DFT results

cubic CsK₂Sb, -3% biaxial strain in the (001) plane, other dimensions held
functional: PBEsol
calculated band gap: 1.30 eV
experiment: CsK2Sb (cubic, AlCu2Mn type, Fm-3m): band gap 1.0 eV (p-type)

SrAgZnGe₂ in No. 119
functional: PBEsol
remark: without LO-TO splitting
highest zone-center phonon frequency: 233 cm⁻¹

YTlSSe in No. 187, -3.6% uniaxial strain along [0001]
functional: PET-MAD-S 1.6 (machine-learned potential)
volume: 27.2 Å³ per atom

HfMoN₂ in No. 58
functional: r2SCAN
density of states within about 0.2 eV of the Fermi level: 0.431 states/eV per atom

PbGeSi in No. 12
functional: vdW-DF-cx
density of states within about 0.2 eV of the Fermi level: 0.117 states/eV per atom

BeMg₃S₄ in No. 215
functional: BEEF-vdW
bulk modulus: 62 GPa

ScRhCd₄ in No. 216
functional: AM05
formation energy: -0.08 eV per atom

HfCo₂Al in No. 139
functional: PBEsol
density of states within about 0.4 eV of the Fermi level: 0.553 states/eV per atom
spin polarisation near the Fermi level: 30.02 %
largest spin moment on one atom: 0.558 μB